| formula | space group | system | theory | calculated smallest direct gap [eV] |
|---|---|---|---|---|
| trigonal HfZrSnO6 | P3m1 | at 15 GPa | HSE06 | 4.818 |